Calculations on an O atom (bonded to 1 H at 0.99 Å and 2 Si at 1.79 to 1.80 Å; bonded to the added H; at the Si/SiO2 interface at the channel's upper face) at interstitial H (charge +1; 1.0 Å into the amorphous SiO2 from the Si/SiO2 interface at the channel's upper face) in a stack of ZrO2/SiO2/(001) Si heterostructure with hybrid DFT (HSE06) (remark: one small model of the interface) yield a net charge on O from ground-state IAO population analysis of -0.73 e.